DFT results

Q: What does r2SCAN give for hexagonal Laves phase Os2Y (under biaxial strain of +3.6% in the (0001) plane)?
A: The ε_zz (z normal to the (0001) plane) is -4.511 %.